compound	space group	case	method	result
Ti2Fe2Rh2SiAl	P-4m2	on the lattice of Ti2Fe2Rh2GaAl	DFT (PBEsol)	elastic stiffness c13 185.2 GPa; elastic stiffness c33 255.1 GPa; elastic stiffness c44 105.3 GPa; maximum atom-resolved spin moment 0.522 Bohr magnetons; polycrystalline Poisson's ratio ν (Hill average) 0.350; polycrystalline longitudinal elastic wave velocity vl 6.298 km/s
K2NiF4-type Ca2GeO4	I4/mmm	+1.5% biaxial strain in the (100) plane, other dimensions held	DFT-LDA	theoretical band gap 2.96 eV